We ran r²SCAN on ordered Mg$_{0.5}$Cd$_{1.5}$Pd (space group P6/mmm, No. 191) (remark: without LO-TO splitting) and found that its highest phonon wavenumber at q = 0 (without LO–TO splitting) is 244 cm^-1. When Pb5S3Se2 (space group R-3m) is calculated with BEEF-vdW (remark: doubtful), the orientationally averaged effective hole mass (harmonic average) is 0.173 m₀. When In2GaAl2P5 (space group I-4m2) (+2.25% shear strain between [110] and [001]) is calculated with MACE-MPA-0 (machine-learned potential), the energy difference ΔE with respect to the unstrained lattice is 1.824 meV per atom and the σ$_{shear}$ is 1.129 GPa. When WRuSi2 (space group P-6m2) is calculated with HSE, the DOS within ~0.2 eV of E$_{F}$ is 0.268 states/eV per atom and the ⟨v$_{F}$⟩ is 5.645 10⁵ m/s. When Sc2GeS (space group R-3m) is calculated with SCAN, the V/N is 19 Å^3/atom. We ran mBEEF on SrCuH$_{3}$ (space group Cmc2$_{1}$, No. 36) and found that its formation energy is -0.4 eV per atom. When SrSe (Fm-3m) is measured, the band gap is 3.81 eV (NaCl type, single crystal, 2 K, indirect, X conduction band to Γ valence band). We ran LDA+SOC on rock-salt SrSe (space group Fm$\bar{3}$m, No. 225) and found that its calculated energy gap is 2.0 eV. We ran GGA-PBEsol on Sr$_{2}$HfTe$_{4}$ (space group Pbam, No. 55) and found that its κ$_{l}$,avg (300 K) is 1.042 W m-1 K-1 and its average κ$_{L}$ at room temperature (isotopically pure) is 1.046 W m-1 K-1.